formula & space group & case & theory & result \\
\hline
Ac1 Na1 Po2 & R-3m & - & HSE & cell length a 4.850 Å; c 23.13 Å; calculated density 7.063 g/cm³; average nearest-neighbor distance 3.395 Å; shortest nearest-neighbor distance 3.390 Å \\
In1 O6 Y3 & R-3 & zinc incorporated on the indium sublattice (Zn_In) (site 2 of 2), 1 in 4 & r²SCAN & cell length a 9.471 Å; c 11.07 Å; mean dopant-site bond length (CN = 6) 2.140 Å; atomic volume change ΔΩ/Ω0 -0.960 % \\
Al1 Cu1 Sc2 & P4/mmm & zirconium incorporated on the scandium sublattice (Zr_Sc), 12.5% Zr & r²SCAN & cell length a 3.228 Å; c 6.979 Å; mean dopant-site bond length (CN = 13) 3.031 Å; atomic volume change ΔΩ/Ω0 -0.335 % \\
Ag6 Sn2 Zn1 & Immm & - & r²SCAN & cell length a 3.088 Å; length of lattice vector b 8.033 Å; c 14.05 Å \\
tetragonal KNbO3 & - & nickel incorporated on the niobium sublattice (Ni_Nb), 16.7% Ni & r²SCAN & cell length a 3.961 Å; c 3.951 Å; mean dopant-site bond length (CN = 6) 1.932 Å; atomic volume change ΔΩ/Ω0 -4.477 % \\
Cu4 Mg1 Y1 & F-43m & - & r²SCAN & cell length a 7.169 Å \\
B5 Ga2 N6 P1 & R3m & - & r²SCAN & cell length a 2.848 Å; c 49.33 Å \\
Ga1 Rh3 Sc2 & P-3m1 & - & r²SCAN & cell length a 4.430 Å; c 10.85 Å; calculated density 8.435 g/cm³; average nearest-neighbor distance 2.661 Å; shortest nearest-neighbor distance 2.628 Å \\